First-principles data

Task: estimate the r²SCAN+rVV10 result for o-HfO2 (Pca2_1) anion-codoped with N (1.56% of the anion sites) and F (1.56% of the anion sites) (zero stress, Hf32O62NF supercell, homogeneous switching with the polar and spacer layers exchanging roles) (remark: not checked against measurements).
Answer: E_reversed − E_initial (dopants fixed in place) 26.1 meV per formula unit and P_s along c (ΔP/2) 53.0 μC/cm²

Task: estimate the r²SCAN+rVV10 result for Mg/Ta co-substituted Pca2₁ Hf0.5Zr0.5O2 (Mg on 3.12% of cation sites, Ta on 6.25% of cation sites) (stress-free boundary conditions, one quasirandom Zr15Hf14Ta2MgO64 simulation cell, whole-cell polarization switching that swaps polar and spacer layers) (remark: not checked against measurements).
Answer: E_reversed − E_initial (dopants fixed in place) -0.9 meV per formula unit and P_s along c (ΔP/2) 53.5 μC/cm²

Task: estimate the r²SCAN result for the polar Pca2₁ phase of Hf0.5Zr0.5O2 with 6.25 cat.% Sn ((001) film with ε_xx = ε_yy = +2% in the film plane, one Hf15Zr15Sn2O64 SQS supercell, all polar units switched together via the tetragonal phase) (remark: not checked against measurements; the tetragonal structure is no minimum here, so the path may pass by others).
Answer: E_reversed − E_initial (dopants fixed in place) 2.6 meV per formula unit and P_s along c (ΔP/2) 39.0 μC/cm²

Task: estimate the r²SCAN+rVV10 result for Ge/Ce co-substituted Pca2₁ Hf0.5Zr0.5O2 (Ge on 3.12% of cation sites, Ce on 3.12% of cation sites) (stress-free boundary conditions, one quasirandom Hf15Zr15GeCeO64 simulation cell, whole-cell polarization switching that swaps polar and spacer layers) (remark: not checked against measurements).
Answer: E_reversed − E_initial (dopants fixed in place) 2.0 meV per formula unit and P_s along c (ΔP/2) 48.8 μC/cm²

Task: estimate the r²SCAN+rVV10 result for Al/Mo co-substituted Pca2₁ Hf0.5Zr0.5O2 (Al on 12.5% of cation sites, Mo on 6.25% of cation sites) (stress-free boundary conditions, one quasirandom Hf13Zr13Al4Mo2O64 simulation cell, whole-cell polarization switching that swaps polar and spacer layers) (remark: not checked against measurements).
Answer: E_reversed − E_initial (dopants fixed in place) -18.7 meV per formula unit and P_s along c (ΔP/2) 35.5 μC/cm²

Task: estimate the LDA result for polar orthorhombic (Pca21) HfO2 with C on 3.12% of the anion sites and compensating vacancies on 3.12% of the O sites (zero stress, Hf32C2O60 supercell, homogeneous switching with the polar and spacer layers exchanging roles) (remark: not checked against measurements; an electronic state is unsure).
Answer: E_reversed − E_initial (dopants fixed in place) 42.5 meV per formula unit and P_s along c (ΔP/2) 48.4 μC/cm²

Q: What does r²SCAN+rVV10 give for polar orthorhombic (Pca21) Hf0.5Zr0.5O2 with Al on 6.25% of the cation sites and F on 3.12% of the anion sites (stress-free, one quasi-random Hf15Zr15Al2O62F2 cell, uniform polarization reversal with the polar and spacer layers swapping roles) (remark: not checked against measurements)?
A: The E_reversed − E_initial (dopants fixed in place) is 26.7 meV per formula unit and the P_s along c (ΔP/2) is 44.5 μC/cm².

Task: estimate the r²SCAN+rVV10 result for polar o-phase Hf0.5Zr0.5O2 (Pca2_1) doped with La on 6.25% of cation sites, with 1.56% of the O sites vacant for charge compensation and a further 3.12% vacant uncompensated (stress-free boundary conditions, one quasirandom Hf15Zr15La2O61 simulation cell, whole-cell polarization switching that swaps polar and spacer layers) (remark: not checked against measurements; an electronic state is unsure; a structure wasn't relaxed in its final electronic state).
Answer: E_reversed − E_initial (dopants fixed in place) 45.9 meV per formula unit

Task: estimate the r²SCAN result for Pca2₁ Hf0.5Zr0.5O2 with 3.12% Ba on cation sites, compensated by vacancies on 1.56% of O sites (Zr16Hf15BaO63 SQS (one configuration), (111) film strained biaxially by +2%, collective polarization reversal with role reversal of polar and spacer layers) (remark: not checked against measurements).
Answer: E_reversed − E_initial (dopants fixed in place) 15.4 meV per formula unit and P_s along c (ΔP/2) 42.1 μC/cm²

Task: estimate the PBEsol result for La/Nb co-substituted Pca2₁ HfO2 (La on 6.25% of cation sites, Nb on 6.25% of cation sites) ((001) film with ε_xx = ε_yy = +2% in the film plane, one Hf28La2Nb2O64 SQS supercell, all polar units switched together via the tetragonal phase) (remark: not checked against measurements; the tetragonal structure is distorted).
Answer: E_reversed − E_initial (dopants fixed in place) -5.2 meV per formula unit and P_s along c (ΔP/2) 43.8 μC/cm²

Q: What does r²SCAN+rVV10 give for polar orthorhombic (Pca21) HfO2 with Al on 3.12% of the cation sites, Y on 3.12% of the cation sites and compensating vacancies on 1.56% of the O sites (stress-free, one quasi-random Hf30AlYO63 cell, uniform polarization reversal with the polar and spacer layers swapping roles) (remark: not checked against measurements)?
A: The E_reversed − E_initial (dopants fixed in place) is 20.6 meV per formula unit and the P_s along c (ΔP/2) is 47.6 μC/cm².